{"compound": "bare (-111)-oriented monoclinic ZrO2 surface", "system": "ordered monolayer of the phosphonic acid C7H9O3P (R-PO(OH)2 → RPO3H* + H*, R = benzyl, H* on a surface anion)", "method": "r2SCAN+rVV10 on rev-vdW-DF2 geometries", "remark": "this kind of calculation missed its lab check; at one density or more, a proton has passed between the heads, so the equation gives their average form; at one density or more, protons moved, so the layer isn't quite the equation's product", "surface coverage giving the lowest energy per molecule, out of 2.25 and 4.51 [molecules/nm²]": 2.25}
{"compound": "reaction Hf(MeCp)(NH3)* → Hf(MeCp)* + NH3* on Hf/N-terminated HfN(100)", "method": "r2SCAN+rVV10//rev-vdW-DF2", "remark": "this method puts whole depositions too far uphill", "ΔE of reaction with adsorbates at infinite separation [eV]": -0.42}